Ba2 H1 Nb1 O6 Sr1 in P1, No. 1
functional: r2SCAN
net magnetic moment: 0.00 μB/atom

Na3 Sn1 in Fm3̄m, No. 225
functional: r2SCAN
density: 2.82 g/cm³
energy above competing phases: 45 meV/atom
cohesive energy: 1.81 eV/atom
states at Fermi level: 0.66 per eV per atom

B2 Ra1 S4 in C2/c, No. 15, temperature: 300
functional: Boltzmann equation in r2SCAN+rVV10
mean lattice thermal conductivity at 300 K by the Boltzmann equation in r2SCAN: 5.82 W/(m K)

Hf2InB in P63/mmc
functional: phonons alone in r2SCAN, at 300 K
mean free path of electrons at 300 K in r2SCAN: 5.4 nm

Cs2Au2TeS in Pmm2
functional: at 0 K, r2SCAN
largest clamped Pockels coefficient r: 0.90 pm/V
largest clamped n³r: 8.3 pm/V
largest clamped n³r over the permittivity along the field: 1.02 pm/V

Al1 As1 O4 in I4₁md, No. 109
functional: r2SCAN
net magnetic moment: 0.00 μB/atom

Bi3 Cl1 O4 in P4/mmm, No. 123
functional: r2SCAN+rVV10
formation energy: -1.42 eV/atom

Br2 Cd7 Se6 in P4̄m2, No. 115
functional: r2SCAN+D4
density-of-states mass of the electrons: 0.15 mₑ
electrons' least distance to the next band, among the states near their edge: 0.75 eV
electron mass in the lightest direction: 0.14 mₑ
electron mass in the heaviest direction: 0.20 mₑ
electrons' distance to the next band at their edge: 0.95 eV
density-of-states mass of the holes: 2.13 mₑ

Ag2 Br6 Sn1 in P3̄1m, No. 162
functional: r2SCAN+rVV10
volume: 29.2 Å³/atom

Ca(N3)2 in Ccce, gap: own, wavelength: 589, thickness: 500
functional: r2SCAN
birefringence at 589 nm: 1.145

O1 Pb1 in P4/nmm, No. 129
functional: an optimally tuned hybrid with spin-orbit coupling
computed band gap: 2.43 eV
experiment: band gap = 1.9 eV (tetragonal, indirect)

K2 S4 Ta1 Tl1 in P2₁, No. 4, nonmagnetic calculation
functional: r2SCAN+rVV10
volume: 28.3 Å³/atom

Al1 Sn1 Sr1 in P3m1, No. 156
functional: r2SCAN
volume: 29.3 Å³/atom

Ga3 Pd1 Sr1 in Cmcm, No. 63
functional: r2SCAN
density: 6.65 g/cm³
energy above competing phases: -30 meV/atom
cohesive energy: 3.54 eV/atom
states at Fermi level: 0.27 per eV per atom

ZrO(OH)₂·6H₂O in P2/m, No. 10
functional: r2SCAN+rVV10
lowest optical vibration: -60 cm⁻¹
highest vibration at Γ, with the longitudinal shift: 3804 cm⁻¹

Ca1 Ni2 Si2 in I4/mmm, No. 139
functional: r2SCAN
formation energy: -0.65 eV/atom